Calculated properties

1. wurtzite GaN (P63mc), As on N's site next to Fe on Ga's site, charge -1, spin 2, about C1 symmetry, nucleus: Ga with 4 N at 1.90 to 1.96 Å, 3.23 Å from the atom with the most spin: DD-PBE0 on HSE06 geometries (remark: the isotropic part lacks core polarization) isotropic hf interaction constant a of ⁶⁹Ga 12.8 MHz, ⁶⁹Ga anisotropic hyperfine parameter b (A∥ = a + 2b) 0.83 MHz
2. β-Ga2O3 (C2/m), Al on Ga's site next to Zn on Ga's site, charge 0, spin 1/2, on the Ga site with 4 O at a mean 1.84 Å and the Ga site with 6 O at a mean 2.00 Å, about C1 symmetry, nucleus: Ga with 4 O at 1.83 to 1.87 Å, 3.26 Å from the atom with the most spin: HSE06 (remark: the isotropic part lacks core polarization) isotropic hf interaction constant a of ⁶⁹Ga -23.5 MHz, ⁶⁹Ga anisotropic hyperfine parameter b (A∥ = a + 2b) 0.55 MHz